Computed values

Task: estimate the RPBE//rev-vdW-DF2 result for the elementary step CC(O)CC(CF3)O* → CCCC(CF3)O* + O* on the Al/Cu-terminated θ-CuAl2(101) surface (remark: the surface itself rearranges).
Answer: activation barrier from the adsorbed reactant 0.90 eV